First-principles data

We ran PBEsol+DMFT on VSnS3Se (P3m1, trigonal) and found that its maximum PM-phase persistent d-shell moment is 0.736 μ_B, its max. instantaneous d moment is 1.915 μ_B and its mass enhancement factor is 1.635.
When K4In4As3P (P1, triclinic) is calculated with DFT (PBEsol), the volume per atom is 29.9 Å³/atom.
When Fe2PbSi (P4/mmm, tetragonal) is calculated with DFT (PBEsol) (remark: without LO-TO splitting), the maximum zone-center phonon frequency (no LO-TO splitting) is 321 cm-1.
When BaAg2Si (R3m, rhombohedral) (fixed BaCu2Si cell) is calculated with hybrid DFT (HSE06), the density of states within about 0.2 eV of the Fermi energy is 0.493 states/eV per atom and the Fermi velocity averaged over the Fermi surface is 5.391 10⁵ m/s.
When CuScGaTe4 (P222) is calculated with hybrid DFT (HSE06), the density of states within about 0.2 eV of the Fermi energy is 0.475 states/eV per atom.
When SrHOBr (P63mc, hexagonal) is calculated with DFT (r2SCAN), the elastic constant C13 is 19.87 GPa, the elastic constant C33 is 63.58 GPa, the elastic constant C44 is 11.83 GPa, the Poisson's ratio ν_H in the Hill approximation is 0.311, the polycrystalline longitudinal sound velocity is 3.927 km/s and the S-wave velocity of the polycrystalline material is 2.055 km/s.
When MgZn3Se2Te2 (P3m1) is calculated with hybrid DFT (HSE06), the calculated band gap is 1.70 eV.
When V2MoO6 (P-31m, trigonal) is calculated with DFT (r2SCAN), the net magnetic moment μ is 0.44 μB/atom.
We ran DFT (PBEsol) on CuAu-ordered InGaP2 ((001) plane strained biaxially by -1.2%) (remark: doubtful) and found that its static relative permittivity is 13.8.
We ran DFT (r2SCAN) on Cd5ZnSSe5 (P3m1) (-1% biaxial strain in the (0001) plane) and found that its volume per atom is 27.0 Å³/atom.
When In3GaS4Te2 (Cm) is calculated with PET-OMat-S (machine-learned potential), the ΔH_f is -0.45 eV per atom.
We ran DFT (r2SCAN) on a sheet of Sb4S3Se3 and found that its hole eff. mass (directional harmonic avg.) is 0.350 mₑ.
When Au5Sn4Bi (P3m1, trigonal) is calculated with PET-OMAD-S (machine-learned potential) (remark: without LO-TO splitting), the maximum zone-center phonon frequency (no LO-TO splitting) is 148 cm-1.
When LuSF (P4/nmm) is calculated with B3PW91, the calculated band gap is 2.78 eV.
When CuZnS2O8 (C2/m, monoclinic) ((001) plane strained biaxially by +0.75%) is calculated with DFT (r2SCAN), the highest spin magnetic moment among all atomic sites is 0.742 μ_B, the E(ε) − E(0) is 0.685 meV per atom and the average in-plane stress (σ_xx + σ_yy)/2 (tensile > 0) is 1.315 GPa.
When YAl3O6 (R-3) is calculated with DFT (PBEsol), the hole eff. mass (directional harmonic avg.) is 1.358 mₑ, the G_VRH is 104.5 GPa, the Hill-averaged Young's modulus is 262.4 GPa, the elastic constant C11 is 399.9 GPa and the elastic constant C12 is 132.9 GPa.
When WTiSn2S8 (C2/m, monoclinic) is calculated with DFT (r2SCAN), the density of states within about 0.4 eV of the Fermi energy is 0.390 states/eV per atom.
We ran rMS-RPBEl on Ag5Ge (Amm2) (on the lattice of Ag5Si) and found that its density of states within about 0.2 eV of the Fermi energy is 0.310 states/eV per atom.
When MgCu2In2S5 (P1, triclinic) (P1 site ordering) is calculated with DFT (r2SCAN), the hole eff. mass (directional harmonic avg.) is 0.778 mₑ and the ΔE relative to the Cm configuration is 19.68 meV per atom.
When YAlTa2O8 (P2) is calculated with DFT (r2SCAN), the onset energy of strong light absorption (abs. coeff. 10/μm) is 4.850 eV, the R at 589 nm is 13.65 %, the refractive index n (λ = 589 nm) is 2.172, the optical extinction coefficient at a wavelength of 589 nm is 0.000, the refractive index n (λ = 193 nm) is 2.289 and the optical extinction coefficient at a wavelength of 193 nm is 1.331.
When Ra2Sr2SiGe (P-4m2, tetragonal) (fixed Ba2Sr2SiGe cell) is calculated with DFT (r2SCAN), the calculated smallest valence-to-conduction band gap at the same k-point is 0.258 eV.
We ran hybrid DFT (HSE06) on BiScO3 (Pcca, orthorhombic) and found that its calculated band gap is 3.47 eV.
When Sc2Ni4SiGeC2 (Amm2) is calculated with DFT (PBEsol) (remark: doubtful: the average over energy may be far from the value at the Fermi level itself, and can even change the other way), the density of states within about 0.2 eV of the Fermi energy is 0.727 states/eV per atom.
When Ag2SnSbSe4 (P2/m, monoclinic) ((001) plane strained biaxially by -3.6%) is calculated with r2SCAN+D3(BJ), the density of states within about 0.2 eV of the Fermi energy is 0.191 states/eV per atom.